Formula	Space group	System	Method	Remark	Result
wurtzite aluminum nitride	-	V_N–V_Al center, total magnetic moment 1 μB for q = -1 and 0 μB for q = -2	DD-r2SCAN	such values missed their lab check	vertical optical emission energy, conduction band to defect, charge -1 before capture 2.26 eV; E_abs for electron photoemission to the conduction band from q = -2 (vertical) 4.52 eV; vertical luminescence energy for valence-band hole capture, initial defect charge -2 2.13 eV; optical ionization energy (vertical) for hole detrapping from charge -1 4.39 eV
monoclinic ZrO2	P21/c	Ag on Zr's site, net spin 0 μB at charge -1 and 1 μB at charge -2	DD-r2SCAN	the host also self-traps holes; such values missed their lab check	vertical luminescence energy for valence-band hole capture, initial defect charge -2 1.14 eV; optical ionization energy (vertical) for hole detrapping from charge -1 3.57 eV